First-principles data

r2SCAN+rVV10 shifted to the HSE06 gap predicts that Cs2AgVS4 (Fddd) has a theoretical absorption onset relative to the band gap of 0.20 eV, an E_onset (direct absorption, α = 10/μm) of 2.77 eV, a direct absorption coefficient at 589 nm of 0.00 per μm and a η_max of an ideal 0.5 μm thick solar cell (direct transitions only) of 9.5 %.

r2SCAN+rVV10 shifted to the HSE06 gap gives CeI2Br6 (C2/c, #15) a theoretical absorption onset relative to the band gap of 0.01 eV, an E_onset (direct absorption, α = 10/μm) of 2.75 eV, a direct absorption coefficient at 589 nm of 5.9 per μm and a η_max of an ideal 0.5 μm thick solar cell (direct transitions only) of 31.6 %.

r2SCAN+rVV10 shifted to the HSE06 gap predicts that C3S8 (P-1) has a theoretical absorption onset relative to the band gap of 0.44 eV, an E_onset (direct absorption, α = 10/μm) of 2.98 eV, a direct absorption coefficient at 589 nm of 0.00 per μm and a η_max of an ideal 0.5 μm thick solar cell (direct transitions only) of 8.6 %.

r2SCAN+rVV10 shifted to the HSE06 gap predicts that BaSe2 (Cm, #8) has a theoretical absorption onset relative to the band gap of 0.24 eV, an E_onset (direct absorption, α = 10/μm) of 2.57 eV, a direct absorption coefficient at 589 nm of 0.66 per μm and a η_max of an ideal 0.5 μm thick solar cell (direct transitions only) of 18.1 %.

r2SCAN+rVV10 shifted to the HSE06 gap predicts that RbSnSeS2 (P-1, #2) has a theoretical absorption onset relative to the band gap of 0.48 eV, an E_onset (direct absorption, α = 10/μm) of 3.17 eV, a direct absorption coefficient at 589 nm of 0.00 per μm and a η_max of an ideal 0.5 μm thick solar cell (direct transitions only) of 9.4 %.

r2SCAN+rVV10 shifted to the HSE06 gap predicts that Tl2HoErSe4 (P2/m, #10) (remark: 4f levels left out) has a theoretical absorption onset relative to the band gap of 1.33 eV, an E_onset (direct absorption, α = 10/μm) of 3.45 eV, a direct absorption coefficient at 589 nm of 0.00 per μm and a η_max of an ideal 0.5 μm thick solar cell (direct transitions only) of 2.8 %.

r2SCAN+U shifted to the HSE06 gap gives MgV4O10 (Pmm2) a theoretical absorption onset relative to the band gap of 0.46 eV, an E_onset (direct absorption, α = 10/μm) of 3.96 eV, a direct absorption coefficient at 589 nm of 1.2 per μm and a η_max of an ideal 0.5 μm thick solar cell (direct transitions only) of 8.4 %.

r2SCAN shifted to the HSE06 gap + SOC gives ZnGa2Te4 (P-42m, #111) a theoretical absorption onset relative to the band gap of 0.22 eV, an E_onset (direct absorption, α = 10/μm) of 2.31 eV, a direct absorption coefficient at 589 nm of 5.7 per μm and a η_max of an ideal 0.5 μm thick solar cell (direct transitions only) of 26.3 %.

r2SCAN shifted to the HSE06 gap gives Al2CrS4 (I-4, #82) a theoretical absorption onset relative to the band gap of 0.03 eV, an E_onset (direct absorption, α = 10/μm) of 2.97 eV, a direct absorption coefficient at 589 nm of 0.00 per μm and a η_max of an ideal 0.5 μm thick solar cell (direct transitions only) of 10.4 %.

r2SCAN shifted to the HSE06 gap predicts that Ag3AsO4 (R3c, #161) has a theoretical absorption onset relative to the band gap of 0.48 eV, an E_onset (direct absorption, α = 10/μm) of 3.61 eV, a direct absorption coefficient at 589 nm of 3.2 per μm and a η_max of an ideal 0.5 μm thick solar cell (direct transitions only) of 21.0 %.

r2SCAN+rVV10 shifted to the HSE06 gap predicts that LaCrTe3 (Pnma, #62) has a theoretical absorption onset relative to the band gap of 0.04 eV, an E_onset (direct absorption, α = 10/μm) of 0.97 eV, a direct absorption coefficient at 589 nm of 35 per μm and a η_max of an ideal 0.5 μm thick solar cell (direct transitions only) of 7.0 %.

r2SCAN shifted to the HSE06 gap + SOC gives Y2PoSe2 (Immm, #71) a theoretical absorption onset relative to the band gap of 0.52 eV, an E_onset (direct absorption, α = 10/μm) of 2.17 eV, a direct absorption coefficient at 589 nm of 4.8 per μm and a η_max of an ideal 0.5 μm thick solar cell (direct transitions only) of 14.6 %.

r2SCAN shifted to the HSE06 gap gives Au3ScO6 (P-1, #2) a theoretical absorption onset relative to the band gap of 0.22 eV, an E_onset (direct absorption, α = 10/μm) of 4.28 eV, a direct absorption coefficient at 589 nm of 0.00 per μm and a η_max of an ideal 0.5 μm thick solar cell (direct transitions only) of 7.8 %.

r2SCAN+rVV10 shifted to the HSE06 gap gives K2CdNpSe4 (P2/m, #10) a theoretical absorption onset relative to the band gap of 0.37 eV, an E_onset (direct absorption, α = 10/μm) of 3.06 eV, a direct absorption coefficient at 589 nm of 1.1 per μm and a η_max of an ideal 0.5 μm thick solar cell (direct transitions only) of 16.2 %.

r2SCAN shifted to the HSE06 gap predicts that SrPdO3 (Pnma) has a theoretical absorption onset relative to the band gap of 0.05 eV, an E_onset (direct absorption, α = 10/μm) of 1.48 eV, a direct absorption coefficient at 589 nm of 36 per μm and a η_max of an ideal 0.5 μm thick solar cell (direct transitions only) of 31.9 %.

r2SCAN shifted to the HSE06 gap predicts that Li4BiRhO6 (C2, #5) has a theoretical absorption onset relative to the band gap of 0.27 eV, an E_onset (direct absorption, α = 10/μm) of 2.71 eV, a direct absorption coefficient at 589 nm of 0.00 per μm and a η_max of an ideal 0.5 μm thick solar cell (direct transitions only) of 10.8 %.

r2SCAN+rVV10 shifted to the HSE06 gap predicts that Sb2Te2Se (R3m, #160) has a theoretical absorption onset relative to the band gap of 0.07 eV, an E_onset (direct absorption, α = 10/μm) of 1.00 eV, a direct absorption coefficient at 589 nm of 100 per μm and a η_max of an ideal 0.5 μm thick solar cell (direct transitions only) of 20.1 %.

r2SCAN shifted to the HSE06 gap predicts that TlAgRuF6 (C2) has a theoretical absorption onset relative to the band gap of 0.04 eV, an E_onset (direct absorption, α = 10/μm) of 3.60 eV, a direct absorption coefficient at 589 nm of 0.00 per μm and a η_max of an ideal 0.5 μm thick solar cell (direct transitions only) of 4.5 %.

r2SCAN shifted to the HSE06 gap predicts that TlInS2-III has a theoretical absorption onset relative to the band gap of 1.07 eV, an E_onset (direct absorption, α = 10/μm) of 2.73 eV, a direct absorption coefficient at 589 nm of 1.4 per μm and a η_max of an ideal 0.5 μm thick solar cell (direct transitions only) of 7.6 %.

r2SCAN shifted to the HSE06 gap gives LaInS3 (Pnma, #62) a theoretical absorption onset relative to the band gap of 0.42 eV, an E_onset (direct absorption, α = 10/μm) of 3.15 eV, a direct absorption coefficient at 589 nm of 0.083 per μm and a η_max of an ideal 0.5 μm thick solar cell (direct transitions only) of 14.2 %.

r2SCAN shifted to the HSE06 gap + SOC gives BaCaBiI (R-3m, #166) a theoretical absorption onset relative to the band gap of 0.22 eV, an E_onset (direct absorption, α = 10/μm) of 2.43 eV, a direct absorption coefficient at 589 nm of 0.97 per μm and a η_max of an ideal 0.5 μm thick solar cell (direct transitions only) of 18.4 %.

r2SCAN+U shifted to the HSE06 gap predicts that Sr2ZrVO6 (P2_1/c, #14) has a theoretical absorption onset relative to the band gap of 0.38 eV, an E_onset (direct absorption, α = 10/μm) of 2.80 eV, a direct absorption coefficient at 589 nm of 0.00 per μm and a η_max of an ideal 0.5 μm thick solar cell (direct transitions only) of 9.3 %.

r2SCAN+rVV10 shifted to the HSE06 gap predicts that C20H20N2O8Zn (P-1) has a theoretical absorption onset relative to the band gap of 1.07 eV, an E_onset (direct absorption, α = 10/μm) of 4.40 eV, a direct absorption coefficient at 589 nm of 0.00 per μm and a η_max of an ideal 0.5 μm thick solar cell (direct transitions only) of 2.1 %.

r2SCAN shifted to the HSE06 gap predicts that Gd3Bi2O8 (Cm, #8) has a theoretical absorption onset relative to the band gap of 0.13 eV, an E_onset (direct absorption, α = 10/μm) of 0.82 eV, a direct absorption coefficient at 589 nm of 0.090 per μm and a η_max of an ideal 0.5 μm thick solar cell (direct transitions only) of 17.1 %.

r2SCAN+U+rVV10 shifted to the HSE06 gap predicts that K3MnCl7 (P4/mbm, #127) has a theoretical absorption onset relative to the band gap of 0.03 eV, an E_onset (direct absorption, α = 10/μm) of 2.23 eV, a direct absorption coefficient at 589 nm of 0.00 per μm and a η_max of an ideal 0.5 μm thick solar cell (direct transitions only) of 19.9 %.

r2SCAN+rVV10 shifted to the HSE06 gap predicts that CuBrCl (Cmc2_1, #36) has a theoretical absorption onset relative to the band gap of 0.05 eV, an E_onset (direct absorption, α = 10/μm) of 2.55 eV, a direct absorption coefficient at 589 nm of 0.00 per μm and a η_max of an ideal 0.5 μm thick solar cell (direct transitions only) of 13.2 %.

r2SCAN shifted to the HSE06 gap predicts that KPb (I4_1/acd, #142) has a theoretical absorption onset relative to the band gap of 0.30 eV, an E_onset (direct absorption, α = 10/μm) of 1.32 eV, a direct absorption coefficient at 589 nm of 65 per μm and a η_max of an ideal 0.5 μm thick solar cell (direct transitions only) of 20.0 %.

r2SCAN+U shifted to the HSE06 gap predicts that CeMnPuO6 (P4_2nm, #102) has a theoretical absorption onset relative to the band gap of 0.39 eV, an E_onset (direct absorption, α = 10/μm) of 3.07 eV, a direct absorption coefficient at 589 nm of 0.00 per μm and a η_max of an ideal 0.5 μm thick solar cell (direct transitions only) of 11.5 %.

r2SCAN+rVV10 shifted to the HSE06 gap gives Ba5Bi2OS (P4/mmm, #123) a theoretical absorption onset relative to the band gap of 0.04 eV, an E_onset (direct absorption, α = 10/μm) of 1.81 eV, a direct absorption coefficient at 589 nm of 16 per μm and a η_max of an ideal 0.5 μm thick solar cell (direct transitions only) of 29.3 %.

r2SCAN+U shifted to the HSE06 gap predicts that CrMoO4 (I41md) has a theoretical absorption onset relative to the band gap of 0.26 eV, an E_onset (direct absorption, α = 10/μm) of 1.99 eV, a direct absorption coefficient at 589 nm of 11 per μm and a η_max of an ideal 0.5 μm thick solar cell (direct transitions only) of 21.3 %.

r2SCAN+rVV10 shifted to the HSE06 gap gives BaSrCdAs2 (Cmc2_1, #36) a theoretical absorption onset relative to the band gap of 0.18 eV, an E_onset (direct absorption, α = 10/μm) of 2.29 eV, a direct absorption coefficient at 589 nm of 8.4 per μm and a η_max of an ideal 0.5 μm thick solar cell (direct transitions only) of 28.1 %.

r2SCAN+rVV10 shifted to the HSE06 gap gives NpI3Br (Cmcm, #63) a theoretical absorption onset relative to the band gap of 0.21 eV, an E_onset (direct absorption, α = 10/μm) of 2.47 eV, a direct absorption coefficient at 589 nm of 1.8 per μm and a η_max of an ideal 0.5 μm thick solar cell (direct transitions only) of 18.9 %.